{"compound": "La5Sn2Te2 (lanthanum tin telluride)", "space_group": "#64", "method": "r²SCAN+rVV10", "DOS at the Fermi level [per eV per atom]": 0.74}
{"compound": "CrSb3P6O24", "space_group": "#146", "method": "r²SCAN+U", "chromium 3d occupation number per atom": 4.0, "occupied Cr 3d band center relative to the valence band maximum [eV]": -1.97, "antimony 5s occupation number per atom": 0.6, "occupied Sb 5s band center relative to the valence band maximum [eV]": -11.32, "antimony 5p occupation number per atom": 1.1, "occupied Sb 5p band center relative to the valence band maximum [eV]": -7.92}
{"compound": "ScNi4Sb (scandium nickel antimonide)", "space_group": "#216", "method": "DFT-r2SCAN", "ε″ (interband, 0.5 eV)": 69, "ε″ (interband, 0.75 eV)": 28, "ε″ (interband, 1 eV)": 28, "ε″ (interband, 1.25 eV)": 55, "ε″ (interband, 1.5 eV)": 42, "ε″ (interband, 2 eV)": 36}
{"compound": "CdH4P2O4", "space_group": "#15", "method": "r²SCAN+rVV10", "average Bader charge of Cd [e]": 1.47, "average Bader charge of H [e]": -0.57, "average Bader charge of P [e]": 3.43, "average Bader charge of O [e]": -1.51}
{"compound": "MnKPO3F3", "space_group": "#14", "method": "r²SCAN+U", "EFG tensor eigenvalue Vzz for K [×10²¹ V/m²]": 1.69, "asymmetry parameter of the electric field gradient at K": 0.58, "magnitude of the K quadrupole coupling constant [MHz]": 2.46, "position of the highest-frequency peak in the potassium NQR spectrum [MHz]": 1.30, "EFG tensor eigenvalue Vzz for P [×10²¹ V/m²]": 7.33, "asymmetry parameter of the electric field gradient at P": 0.23}
{"compound": "Na2Fe3Cl8 (sodium iron chloride)", "space_group": "#148", "method": "r²SCAN+U shifted to the HSE06 gap", "ordinary refractive index at 589 nm": 1.79, "real part of the refractive index for E ∥ c at 589 nm": 1.76}
{"compound": "AuGa intermetallic", "space_group": "#62", "method": "DFT-r2SCAN", "ε″ (interband, 0.5 eV)": 60, "ε″ (interband, 0.75 eV)": 47, "ε″ (interband, 1 eV)": 46, "ε″ (interband, 1.25 eV)": 42, "ε″ (interband, 1.5 eV)": 48, "ε″ (interband, 2 eV)": 32}
{"compound": "LaScPd4", "space_group": "Cmcm", "method": "DFT-r2SCAN", "minimum Sc–Pd interatomic distance [Å]": 2.75, "shortest Pd–Pd bond length [Å]": 2.78, "minimum La–Pd interatomic distance [Å]": 2.92}